Relaxed structures from a DFT study of Pd on Ga's site in InGaAs2 (P-4m2); In and Ga in alternate (001) planes (the real alloy is mostly random)

They can include metastable forms, forms that only their symmetry keeps from distorting, and reference structures, such as a clean host or a free molecule. Many lattices were held, and may come from another functional. Learned potentials proposed many of the starting structures, and made any amorphous part.

A supercell with the defect (108 As, 53 Ga, 54 In and 1 Pd atoms, charge -1), relaxed in r2SCAN:
216
Lattice="12.459 -12.459 0 12.459 12.459 0 0 0 17.7673" pbc="T T T"
In 12.449 -12.404 0.107
In 12.457 -8.358 0.117
In 4.163 0.053 0.105
In 4.155 4.101 0.118
As 8.299 -6.223 1.604
As 12.456 -6.198 1.616
As 16.615 -6.198 1.616
As 4.16 -2.108 1.606
As 8.313 -2.077 1.604
As 12.46 -2.068 1.603
As 16.612 -2.068 1.603
As 20.758 -2.077 1.604
As 8.395 2.08 1.589
As 12.482 2.079 1.599
As 16.588 2.079 1.599
As 20.675 2.079 1.589
As 8.313 6.236 1.604
As 12.459 6.224 1.602
As 16.612 6.224 1.602
As 12.452 10.352 1.606
As 12.371 -10.39 1.786
As 4.24 2.067 1.786
Pd 2.076 2.066 2.932
Ga 10.377 -6.229 2.962
Ga 14.536 -6.121 2.985
Ga 6.235 -2.086 2.96
Ga 10.387 -2.077 2.962
Ga 18.684 -2.077 2.962
Ga 14.536 -2.034 2.961
Ga 6.356 2.074 2.955
Ga 10.429 2.073 2.965
Ga 14.535 2.075 2.964
Ga 18.641 2.073 2.965
Ga 22.712 2.073 2.954
Ga 6.235 6.231 2.962
Ga 10.387 6.223 2.96
Ga 14.536 6.186 2.957
Ga 18.685 6.223 2.961
Ga 14.536 10.264 2.957
Ga 10.377 10.374 2.96
As 14.536 -8.243 4.145
As 2.077 -0.07 4.122
As 10.352 -8.304 4.314
As 6.234 -4.161 4.319
As 10.38 -4.149 4.32
As 14.535 -4.069 4.334
As 18.692 -4.149 4.32
As 6.265 -0.008 4.313
As 10.391 -0.003 4.322
As 14.535 0.021 4.326
As 18.68 -0.003 4.322
As 22.806 -0.007 4.313
As 14.535 4.133 4.325
As 6.26 4.156 4.315
As 10.39 4.151 4.321
As 18.681 4.151 4.321
As 14.536 8.225 4.331
As 10.378 8.298 4.319
In 12.514 -8.294 5.812
In 16.557 -8.294 5.814
In 0.054 0.007 5.803
In 4.1 0.006 5.803
In 8.3 -8.29 5.934
In 4.157 -4.154 5.928
In 8.307 -4.152 5.93
In 12.456 -4.148 5.932
In 16.615 -4.148 5.932
In 8.315 -0.011 5.936
In 12.459 -0.001 5.934
In 16.612 -0.001 5.934
In 20.756 -0.011 5.936
In 8.312 4.169 5.934
In 12.459 4.159 5.932
In 16.612 4.159 5.932
In 8.305 8.307 5.93
In 12.455 8.305 5.928
As 12.48 -10.378 7.442
As 4.132 2.08 7.442
As 12.464 -6.253 7.502
As 16.607 -6.252 7.502
As 8.303 -6.222 7.546
As 8.309 -2.081 7.546
As 12.456 -2.075 7.544
As 16.614 -2.075 7.544
As 20.762 -2.081 7.546
As 4.144 -2.044 7.493
As 8.304 2.08 7.528
As 12.456 2.079 7.537
As 16.615 2.079 7.538
As 20.767 2.08 7.528
As 8.308 6.237 7.546
As 12.456 6.233 7.543
As 16.614 6.233 7.543
As 12.468 10.416 7.493
Ga 10.416 -10.384 8.836
Ga 2.076 2.074 8.826
Ga 6.196 2.075 8.836
Ga 6.229 -6.225 8.898
Ga 10.399 -6.24 8.874
Ga 14.535 -6.241 8.86
Ga 18.672 -6.24 8.875
Ga 2.076 -2.065 8.859
Ga 6.213 -2.065 8.87
Ga 10.384 -2.084 8.9
Ga 14.535 -2.086 8.893
Ga 18.687 -2.084 8.9
Ga 10.374 2.075 8.887
Ga 14.535 2.075 8.886
Ga 18.696 2.075 8.887
Ga 10.383 6.234 8.898
Ga 14.535 6.235 8.891
Ga 10.399 10.394 8.87
As 10.403 -8.321 10.223
As 14.535 -8.321 10.216
As 10.39 -4.167 10.245
As 14.535 -4.171 10.235
As 18.681 -4.167 10.245
As 6.219 -4.14 10.242
As 2.076 0.012 10.217
As 6.209 0.013 10.223
As 10.374 0 10.245
As 14.535 -0.003 10.24
As 18.696 0 10.245
As 22.862 0.013 10.223
As 6.209 4.139 10.223
As 10.374 4.151 10.245
As 14.535 4.154 10.241
As 18.696 4.151 10.245
As 10.393 8.319 10.242
As 14.535 8.323 10.231
In 12.473 -12.441 11.845
In 8.329 -8.313 11.835
In 12.474 -8.319 11.844
In 8.306 -4.151 11.844
In 4.138 0.018 11.845
In 8.284 0.01 11.835
In 12.457 0 11.845
In 16.614 0 11.845
In 20.787 0.01 11.835
In 4.138 4.14 11.844
In 8.283 4.146 11.834
In 12.456 4.158 11.845
In 16.614 4.158 11.845
In 8.306 8.308 11.844
In 12.468 -4.173 11.856
In 16.603 -4.173 11.856
In 4.144 -4.127 11.853
In 12.468 8.332 11.853
As 8.32 -6.237 13.448
As 8.295 -2.068 13.445
As 12.461 -2.083 13.446
As 16.61 -2.083 13.446
As 20.776 -2.068 13.445
As 8.292 6.222 13.448
As 12.46 6.241 13.445
As 16.611 6.241 13.444
As 12.472 -10.38 13.474
As 12.473 -6.249 13.468
As 16.598 -6.249 13.468
As 4.14 -2.053 13.467
As 4.14 2.079 13.474
As 8.29 2.078 13.456
As 12.458 2.08 13.451
As 16.613 2.079 13.451
As 20.781 2.078 13.456
As 12.472 10.406 13.467
Ga 10.392 -10.385 14.828
Ga 6.236 -6.232 14.79
Ga 10.395 -6.247 14.818
Ga 6.222 -2.063 14.814
Ga 10.378 -2.078 14.791
Ga 14.535 -2.087 14.803
Ga 18.693 -2.078 14.791
Ga 22.849 -2.063 14.815
Ga 6.22 2.074 14.828
Ga 10.376 2.074 14.797
Ga 14.536 2.074 14.804
Ga 18.696 2.074 14.797
Ga 6.217 6.211 14.819
Ga 10.377 6.227 14.791
Ga 14.536 6.236 14.802
Ga 14.536 -6.266 14.856
Ga 2.076 -2.043 14.853
Ga 2.077 2.072 14.862
As 6.236 -4.157 16.144
As 10.379 -4.152 16.146
As 18.692 -4.152 16.146
As 10.383 -0.004 16.147
As 18.688 -0.004 16.147
As 10.383 4.154 16.147
As 18.688 4.154 16.147
As 10.376 8.302 16.144
As 10.411 -8.316 16.196
As 14.536 -4.159 16.166
As 2.076 0.02 16.249
As 6.207 0.003 16.187
As 14.536 -0.005 16.154
As 22.865 0.004 16.188
As 6.2 4.143 16.196
As 14.536 4.155 16.153
As 14.536 8.307 16.162
As 14.536 -8.332 16.251
In 8.301 -8.298 17.76
In 4.167 -4.16 17.753
In 8.306 -4.151 17.76
In 20.765 -4.15 17.76
In 12.447 -4.147 17.759
In 16.624 -4.147 17.759
In 8.31 -0.002 17.759
In 12.456 0.001 17.758
In 16.615 0.001 17.758
In 20.762 -0.002 17.758
In 8.311 4.162 17.759
In 12.456 4.155 17.758
In 16.615 4.155 17.758
In 12.446 8.3 17.753
